DFT results

Compound  System  Theory  Remark  log10 of the attempt frequency in s⁻¹ at 900 °C, including the zero-point energy factor
amorphous carbon-doped silicon oxide (SiCOH) with a methyl/Si molar ratio of two thirds (represented by Si27C18O45H54)  reaction Si-CH3 + HF → Si-F + CH4 of one molecule with one Si-CH3 bond, one bond chosen as representative, 1.84 Å long, coordination 3 O + 1 C at the attacked Si and 3 H + 1 Si at the leaving C, angles to the bond at that C 110°, 111°, 111°  transition-state theory on r2SCAN+rVV10  not checked against measurements; the glass is a bond-switching model; no tunnelling or back reaction  12.4